First-principles data

Within WC, a Zr_V center in C15 TaV₂ (space group Fd3̄m) (sublattice concentration 1/16) is found to have a density of electronic states g(E) within roughly 0.4 eV on either side of the Fermi level of 1.213 states/eV per atom. A (001) surface slab of HfCrP (~8 Å thick) was studied in LDA, where its net magnetization equals 0.0 μB per atom.